Task: estimate the r2SCAN result for an O atom (bonded to 2 In and 1 Zn; 3.34 Å from the defect) at two interstitial H from a split H2 (charge 0; as one H on metal and a hydroxyl; the metals nearest to either H are Zn at 1.7 Å, Zn at 1.7 Å, Zn at 2.3 Å, Zn at 2.4 Å and Zn at 2.6 Å) in amorphous ternary oxide containing indium and zinc in a mole ratio of 1 to 5 (remark: such values missed their lab check; a learned potential made the glass; the sign means little, as η is near 1).
Answer: ¹⁷O quadrupole coupling constant (C_Q) -3.67 MHz and electric field gradient asymmetry parameter 0.99

Task: estimate the HSE06 on r2SCAN+rVV10 geometries result for Sn-doped SrZrO3 perovskite (2 Sn replacing Zr per 8 f.u.) (one SQS supercell relaxed to zero stress, P21/m symmetry) (remark: not checked against measurements).
Answer: calculated band gap 5.36 eV

Task: estimate the PBEsol ΔSCF on r2SCAN+rVV10 geometries result for an F atom (bonded to W; F-W 1.84 Å; one of 2 alike) of intact adsorbed WF6 on bare GaN(10-10) (coverage 1.01 per nm²) (remark: its lab check passed, but had no case like this; partly dissociated, with a bond stretched by over 18%; less sure, as electrons probably drifted into a level that the hole pulls down).
Answer: F 1s BE (vs. E_vac of the adsorbate-free surface, one-point calibration to experiment) 690.25 eV

Task: estimate the harmonic transition-state theory on r2SCAN+rVV10//rev-vdW-DF2 result for the reaction WO2(C2H5)Cl* + H* → WO2Cl* + C2H6* on W(110) (remark: the same calculation in rev-vdW-DF2 missed its lab check on barriers).
Answer: log10 of the forward rate constant in s⁻¹ at 200 °C, per site at unit coverages -4.0, log10 of the forward rate constant in s⁻¹ at 300 °C, per site at unit coverages -0.9, log10 of the forward rate constant in s⁻¹ at 400 °C, per site at unit coverages 1.2 and lg(k_rev/s⁻¹) at 300 °C, site-normalised, unit coverages 1.6

Q: What does r2SCAN give for Be on In's site next to Si on In's site in zinc-blende InP (F-43m) (charge 0, Cs symmetry, local vibrational mode: the 4th highest of 12 found about its light atoms, shared by the defect's Be and Si) (remark: further local modes may be missing; the cell may be too small)?
A: The harmonic frequency is 403 1/cm and the wavenumber ν̃ in the harmonic approximation (Si-30 replacing Si-28 on the defect's Si site) is 396 1/cm.

Q: What does LAK on r2SCAN geometries give for an O atom (bonded to 2 In and 1 Ga; 3.35 Å from the defect) at interstitial H (charge -1; as H on metal; nearest metals In at 1.8 Å, In at 2.0 Å, In at 3.0 Å, In at 3.4 Å and Ga at 3.5 Å) in amorphous ternary oxide containing indium and gallium in a mole ratio of 2 to 1 (remark: such values missed their lab check; a learned potential made the glass; usually not the lowest form at this charge; includes a lasting rearrangement of the glass)?
A: The ¹⁷O quadrupole coupling constant (C_Q) is 5.11 MHz.

Q: What does r2SCAN give for a magnesium substitutional on zinc adjacent to an aluminum substitutional on zinc in wurtzite ZnO (charge +1, Cs symmetry, local vibrational mode: the highest of 9)?
A: The KE(defect Al)/KE(mode) is 0.40, the kinetic energy distribution (KED) fraction for the more strongly contributing of 2 O atoms located 1.79 Å from the defect Al is 0.29, the KE(O)/KE(mode) for O at 1.79 Å from defect Al (lower ratio of 2 such atoms) is 0.25 and the angle between the c axis and the displacement of the defect Al atom is 89 °.

Q: What does rev-vdW-DF2//r2SCAN+rVV10 give for the etch step (*N)3Si(NH2) + HCl(g) → (*N)3SiCl + NH3(g) (HCl replacing NH2) on amorphous Si3N4 with 4.3 NH2 and 4.3 NH per nm² (at the Si that starts bonded to N at 1.73, N at 1.73, N at 1.79 and N at 1.79 Å, whose 1.73 Å bond breaks, 1.16 nm² cell) (remark: not checked against measurements; its edge-sharing tetrahedra may be unusually reactive; one patch of a glass that a learned potential made; one site of one small amorphous model; the surface is metastable, as it has a lower form)?
A: The overall reaction energy (isolated reactants to isolated products) is -0.48 eV, the reaction energy ΔE_r (free reactants to adsorbed products, desorption excluded) is -0.97 eV and the E_des of the gaseous product is 0.48 eV.

Q: What does DD-r2SCAN give for an oxygen vacancy defect adjacent to a sulfur substitutional on oxygen in beta-Ga2O3 (C2/m) (O sites: CN = 3 to Ga, d_avg = 1.91 Å, and CN = 4 to Ga, d_avg = 2.01 Å, M = 0 μB (q = +2), 1 μB (q = +1), metastable at q = +1) (remark: one charge is never the lowest (negative U); the host also self-traps holes; such barriers missed their lab check, and real ones can be far lower)?
A: The classical hole capture barrier at charge +1 from the configuration coordinate diagram is 2.36 eV.

Q: What does r2SCAN on HSE06 geometries give for Mg on Si's site next to interstitial Cu in alpha-quartz SiO2 (P3221) (charge +2, spin 3/2, about C1 symmetry, nucleus: O with 1 Si at 1.62 Å, 1 Mg at 1.91 Å and 1 Cu at 1.92 Å, 3.24 Å from the atom with the most spin) (remark: in a test radical the isotropic part was over 25% off the all-electron value)?
A: The ¹⁷O isotropic hyperfine coupling constant is -18.3 MHz and the ¹⁷O anisotropic hfi parameter (A∥ − a)/2 is -6.37 MHz.

Task: estimate the PBEsol on HSE06 geometries result for a lanthanum substitutional on aluminum adjacent to a fluorine substitutional on oxygen in alpha-Al2O3 (charge 0, spin 1/2, about C1 symmetry, nucleus: Al with 5 O at 1.78 to 2.07 Å, 2.79 Å from the atom with the most spin) (remark: this charge is never the stable one).
Answer: spin density integrated over the atom's Voronoi cell 0.049 electrons

Q: What does r2SCAN+rVV10 give for one Cs atom on free-standing monolayer 1T-HfSe2 with one Se vacancy in the upper face (where it lands from above) (remark: this method missed its lab check)?
A: The height relative to the layer mid-plane (negative below) is 3.30 Å.

Q: What does HSE06 on r2SCAN geometries give for an In atom (bonded to 5 O; 2.55 Å from the defect) at interstitial H (charge +1; as a hydroxyl; nearest metals In at 2.5 Å, In at 2.6 Å, Ga at 2.6 Å, Zn at 2.7 Å and In at 2.7 Å) in amorphous In-Ga-Zn oxide (In:Ga:Zn = 2:1:3) (remark: such values missed their lab check, which had only other elements; a learned potential made the glass)?
A: The ¹¹⁵In quadrupolar coupling constant C_Q is 264 MHz.

Task: estimate the RPBE//r2SCAN+rVV10 result for fluorinated anatase TiO2(101), with 5.2 terminal F and 5.2 bridging F per nm², after adsorbing 6.9 HF per nm² (A = 1.16 nm² per surface cell) (remark: a rebuilt layer, which a real surface needn't reach).
Answer: surface-modification-induced change in vacuum level relative to the electrostatic potential at the slab center -0.29 eV

Q: What does binary-encounter-Bethe (BEB) theory on G0W0 levels//ωB97X-D3(BJ) give for gaseous Ga(EtCp) (name: (ethylcyclopentadienyl)gallium) (remark: not checked against measurements)?
A: The total ionisation cross section σ_ion for 70 eV electrons is 21.4 Å², the total ionisation cross section σ_ion for 100 eV electrons is 20.6 Å², the total ionisation cross section σ_ion for 200 eV electrons is 16.3 Å², the total ionisation cross section σ_ion for 500 eV electrons is 9.71 Å² and the total ionisation cross section σ_ion for 1000 eV electrons is 5.97 Å².

Q: What does PBEsol ΔSCF on r2SCAN+rVV10 geometries give for a surface Pd atom (bonded to 9 Pd, and to C of the adsorbate; 0.2 Å above the adsorbate-free surface's top heavy atom) beside intact adsorbed Mo(CO)6 on clean Pd(111) (adsorbed at an areal density of 0.95/nm²) (remark: its lab check passed, but had no case like this; at best metastable, as a reacted form is lower)?
A: The binding energy of the Pd 3d5/2 photoemission line (zero at the Fermi level, calibrated using one measured line) is 335.40 eV and the Pd 3d5/2 binding energy shift relative to the substrate peak is 0.32 eV.

Q: What does r2SCAN+rVV10 give for the band of the rock of GeH3 bonded to Ge (2 modes per cell) at the reacting site after the step GeH4(g) → GeH3* + H* (at neighbouring atoms of two dimers in one row (bare Si and bare Ge)) on clean Si(001)-2×1 (2.4 nm² cell) (remark: not checked against measurements; the product may have lower forms)?
A: The surface-normal component of the infrared intensity per cell is 0.7 km/mol.

Q: What does r2SCAN on HSE06 geometries give for a carbon substitutional on nitrogen adjacent to a carbon substitutional on boron in BN (F-43m) (charge +1, spin 1/2, about Cs symmetry, nucleus: N with 1 C at 1.52 Å and 3 B at 1.58 to 1.60 Å, 2.43 Å from the atom with the most spin) (remark: in a test radical the isotropic part was over 25% off the all-electron value)?
A: The ¹⁴N isotropic hyperfine coupling constant is 3.18 MHz and the ¹⁴N dipolar HFCC A_dip (A∥ = A_iso + 2A_dip) is 1.76 MHz.

Task: estimate the rev-vdW-DF2 result for the band of the skeletal bend at C bonded to O and Ru (mixed with the symmetric Ru-C stretch of C bonded to O and Ru; skeletal bend at Ru bonded to three Al and six C; the highest in wavenumber of 3 such; 2 modes per cell) at the reacting site after the step Ru(dmbd)(CO)3 → Ru(dmbd)(CO)2* + CO* (dmbd = 2,3-dimethylbutadiene) on clean Al(111) (A_cell = 1.1 nm²) (remark: not checked against measurements; the product may have lower forms).
Answer: surface-normal component of the infrared intensity per cell 19 km/mol

Q: What does harmonic transition-state theory on r2SCAN+rVV10//rev-vdW-DF2 give for the reaction Ru(Me-amd)2(CO)2* → Ru(CH3NC(CH3)NCH2)(Me-amd)(CO)2* + H* on Ru(10-15) precovered with 5.9 O per nm² (1.69 nm² cell, Me-amd: N,N'-dimethylacetamidinate) (remark: the same calculation in rev-vdW-DF2 missed its lab check on clean surfaces' barriers; the layer rearranges into a higher form than its reference, and a lower one may exist; the search may have missed a lower arrangement of the layer; may be too fast, as any rise to the separated fragments isn't counted)?
A: The log10(k_f/s⁻¹) at 200 °C is 0.9, the log10(k_f/s⁻¹) at 300 °C is 3.0, the log10(k_f/s⁻¹) at 400 °C is 4.5 and the log10 of the reactive sticking coefficient at 300 °C, neglecting site blocking by the layer is 0.0.

Task: estimate the HSE06 result for a hydrogen interstitial adjacent to a titanium substitutional on hafnium in o-HfO2 (Pca21) (charge +2, spin 1/2, about C1 symmetry, nucleus: O with 3 Hf at 2.01 to 2.20 Å, 4.97 Å from the atom with the most spin) (remark: the electron may be partly the host's own).
Answer: integrated p spin density inside the atomic PAW sphere 0.016 electrons

Task: estimate the ωB97M-V/SMD//B3LYP-D4 result for the third transition state in the aqueous cleavage of the Si-H bond of SiF3-H by F⁻ with NH4⁺ (3 further explicit waters, etchant at 1 mol/L, its parts already together, associative path; at this point: Si-H breaks and 3 H transfers).
Answer: Wiberg bond index of the Si–H bond to the leaving group 0.40, net atomic charge of the silicon centre from intrinsic atomic orbitals 1.89 e and intrinsic atomic orbital (IAO) charge of the departing hydrogen -0.27 e

Task: estimate the rev-vdW-DF2 result for SiH2Cl adsorbed on Si-terminated CoSi2(111) precovered with 2.7 Me-amd per nm² (1.49 nm² cell, Me-amd: N,N'-dimethylacetamidinate) (remark: the layer has a lower arrangement that the search missed).
Answer: shortest Si–Co bond length between adsorbate and surface 2.28 Å, minimum Si-Si bond length between adsorbate and surface 2.65 Å, Si–H bond length in the adsorbate 1.50 Å and Si–Cl bond length in the adsorbate 2.22 Å

Q: What does ωB97M-V/C-PCM//B3LYP-D4 give for cleavage of the Sn-O bond of a Sn(OH)3-OZn(OH)(H2O)2 model cluster (oxide of In, Ga, Zn or Sn, e.g. IGZO, ITO) by HCl in water (with 3 extra waters treated explicitly, 1 mol L⁻¹ preassembled etchant, metal first coordinates the incoming group) (remark: this method missed its lab check; includes the metal's uptake of water; the metal may hold too few waters; forms with a further bridge, which can be much lower, were left out)?
A: The G(reactant complex) − G(separated reactants) at 25 °C is -165.5 kJ mol⁻¹, the first transition-state free energy referenced to the reactants at infinite separation (tin–chlorine bond formation, 25 °C) is -143.5 kJ mol⁻¹ and the ΔG of the product complex vs. separated reactants (25 °C) is -143.3 kJ mol⁻¹.